First-principles data

Task: estimate the r2SCAN on HSE06 geometries result for a Ru_i center in wurtzite gallium(III) nitride [P6_3mc] (charge +1, spin 1/2, about Cs symmetry, nucleus: N with 4 Ga at 1.92 to 2.03 Å and 1 Ru at 2.50 Å, 2.5 Å from the atom with the most spin) (remark: this charge is never the stable one; the sign means little, as η is near 1).
Answer: ¹⁴N nuclear quadrupole coupling constant -0.35 MHz

Task: estimate the r2SCAN on HSE06 geometries result for a H_i-N_P pair in zinc-blende gallium(III) phosphide [F-43m] (charge 0, spin 1/2, about C3v symmetry, nucleus: N with 1 H at 1.04 Å and 3 Ga at 2.03 Å, part of the defect, 3.16 Å from the atom with the most spin).
Answer: ¹⁴N nuclear quadrupole coupling constant 0.03 MHz and atomic spin population (Voronoi partitioning) 0.088 electrons